With PBEsol at r2SCAN's lattice, we obtain for Mg_Ga in monoclinic Ga2O3 (Cs-symmetric center with net charge -1 at a 6-coordinated gallium position) a mean distance from Mg to 3 O neighbours (for the defect's Mg) of 2.014 Å.